DFT results

Crystal, Case, Theory, Remark, Thermodynamic charge transition level ε(+1/0) referenced to the Si0.75Ge0.25 valence band maximum [eV]
interstitial H near the interface of SiO2 on Si0.75Ge0.25(001) strained to Si, "2.0 Å into the amorphous SiO2 from interface 2, bonded to 1 O at charge +1, bonded to 1 H at charge -1", HISS, one site in one model; a metastable level in HSE06; the defect moves or rebonds away from this site; the same calculation in HSE06 missed its lab check, 0.80